- hexagonal cadmium selenide (CdSe) [P63mc], hexagonal wurtzite, shear plane (0001), shear direction [2-1-10], cell otherwise free to deform: r2SCAN meta-GGA bond distance r_Cd–Se (bond with the largest elongation, shear strain 0%) 2.659 Å, bond distance r_Cd–Se (bond with the largest elongation, shear strain 1.4%) 2.659 Å, bond distance r_Cd–Se (bond with the largest elongation, shear strain 3.5%) 2.660 Å, bond distance r_Cd–Se (bond with the largest elongation, shear strain 7%) 2.662 Å, bond distance r_Cd–Se (bond with the largest elongation, shear strain 10.5%) 2.667 Å, bond distance r_Cd–Se (bond with the largest elongation, shear strain 14%) 2.672 Å